DFT results

O-site C near the a-SiO2/a-InGaZnO4 interface (1.7 Å into the amorphous InGaZnO4 from interface 1) was studied in HISS (remark: one site in one model; one charge is only metastable; includes a wider rearrangement of the stack; an unsure charge correction; its depth differs with its charge; the same calculation in HSE06 missed its lab check), where its +6/+5 trap level above the valence band edge of amorphous InGaZnO4 equals 4.84 eV.